DFT results

When C14 Laves phase Fe2Ti (No. 194) (+3% uniaxial strain along [11-20], other dimensions held) is calculated with EAM (force field), the strain energy per atom is 10.67 meV per atom and the σ_uniaxial (tensile > 0) is 8.277 GPa.
When CrZrHfN3 (No. 156) (-0.75% uniaxial strain along [1-100]) is calculated with DFT-PBEsol, the mean atomic volume is 10.4 Å³/atom.